Within RPBE//rev-vdW-DF2, the step in which adsorbed Ir(CH2CHCHCH2) and adsorbed O react to give adsorbed Ir(CH2CHCHCH) and adsorbed OH on Ir(100) is found to have a reaction barrier referenced to the separately adsorbed reactants of 1.11 eV.

Within optB88-vdW//rev-vdW-DF2, the reaction of adsorbed MoF6 with adsorbed BH2 to form adsorbed MoF5 and BH2F on Mo(111) (remark: the same calculation in rev-vdW-DF2 missed its lab check; the path may rise further; only an estimate, as no saddle converged) is found to have a reaction barrier referenced to the separately adsorbed reactants of 0.28 eV.

hfac* + HCOOH* → Hhfac* + HCOO* on Rh(100) (Hhfac: hexafluoroacetylacetone (enol), hfac: hexafluoroacetylacetonate) was studied in rev-vdW-DF2 (remark: this method missed its lab check; a lower minimum lies just before the saddle; the top lies below the separated reactants or products), where its reaction barrier referenced to the separately adsorbed reactants equals -0.13 eV.

the surface step NH3* + F* → NH2* + HF* on an Ru(0001) slab carrying 11.8 preadsorbed F atoms per nm² (supercell area of 1.02 nm²) was studied in optB88-vdW//rev-vdW-DF2 (remark: the same calculation in rev-vdW-DF2 missed its lab check on clean surfaces' barriers), where its reaction barrier referenced to the separately adsorbed reactants equals 1.62 eV.